{"compound": "NiS2O6F2", "space_group": "P-3", "method": "r2SCAN+U+rVV10", "remark": "the magnetic order is undecided", "magnetization M [Bohr magnetons per atom]": 0.2}
{"compound": "Rb14Cu30Au15", "space_group": "P4/mmm", "method": "DFT-r2SCAN", "magnetization M [Bohr magnetons per atom]": 0.0}
{"compound": "Ag2MgF8", "space_group": "P4/mcc", "method": "DFT-r2SCAN", "magnetization M [Bohr magnetons per atom]": 0.0}
{"compound": "PtAu2Al6", "space_group": "Immm", "method": "DFT-PBEsol", "magnetization M [Bohr magnetons per atom]": 0.0}
{"compound": "GeSeS", "space_group": "P21/c", "method": "DFT-r2SCAN", "magnetization M [Bohr magnetons per atom]": 0.0}
{"compound": "Ti2CuZn", "space_group": "Fm-3m", "method": "DFT-r2SCAN", "magnetization M [Bohr magnetons per atom]": 0.4}
{"compound": "Ba3CaCe4As8", "space_group": "R-3m", "method": "r2SCAN+rVV10", "magnetization M [Bohr magnetons per atom]": 0.0}
{"compound": "Na2BaTe", "space_group": "I4/mmm", "method": "r2SCAN+rVV10", "remark": "the magnetic order is undecided", "magnetization M [Bohr magnetons per atom]": 0.1}
{"compound": "K2NiTiO4", "space_group": "Pca21", "method": "r2SCAN+U", "remark": "the magnetic order is undecided", "magnetization M [Bohr magnetons per atom]": 0.0}
{"compound": "K2Li2Ba4Ag4Po3Te9", "space_group": "Imm2", "method": "r2SCAN+rVV10", "magnetization M [Bohr magnetons per atom]": 0.0}
{"compound": "HgBeTe2", "space_group": "I-42d", "method": "DFT-r2SCAN", "magnetization M [Bohr magnetons per atom]": 0.0}
{"compound": "Co2Al4O9", "space_group": "P-3", "method": "DFT-r2SCAN", "magnetization M [Bohr magnetons per atom]": 0.0}
{"compound": "KBa2V4Si2N11", "space_group": "P4bm", "method": "DFT-r2SCAN", "magnetization M [Bohr magnetons per atom]": 0.0}
{"compound": "LuCdF5", "space_group": "C2/c", "method": "PBE0", "magnetization M [Bohr magnetons per atom]": 0.0}
{"compound": "Tc3Ni", "space_group": "I4/mmm", "method": "DFT-r2SCAN", "magnetization M [Bohr magnetons per atom]": 0.0}
{"compound": "SrI2·6H2O", "space_group": "P321", "method": "r2SCAN+rVV10", "magnetization M [Bohr magnetons per atom]": 0.0}
{"compound": "MgAl2SiN4", "space_group": "Pmn21", "method": "r2SCAN+rVV10", "magnetization M [Bohr magnetons per atom]": 0.0}
{"compound": "Rh2WO6", "space_group": "P-31m", "method": "r2SCAN+U", "magnetization M [Bohr magnetons per atom]": 0.0}
{"compound": "BBi", "space_group": "F-43m", "method": "r2SCAN+rVV10", "magnetization M [Bohr magnetons per atom]": 0.0}
{"compound": "Rb3As9P2", "space_group": "Pbcn", "method": "r2SCAN+rVV10", "magnetization M [Bohr magnetons per atom]": 0.0}
{"compound": "BiSbTe2Se", "space_group": "R3m", "method": "r2SCAN+rVV10", "magnetization M [Bohr magnetons per atom]": 0.0}
{"compound": "Pb4MgS5", "space_group": "I4/m", "method": "DFT-r2SCAN", "magnetization M [Bohr magnetons per atom]": 0.0}
{"compound": "CdP2", "space_group": "Cmc21", "method": "r2SCAN+rVV10", "magnetization M [Bohr magnetons per atom]": 0.0}
{"compound": "Sr7LaSi16", "space_group": "P6/mmm", "method": "r2SCAN+rVV10", "magnetization M [Bohr magnetons per atom]": 0.0}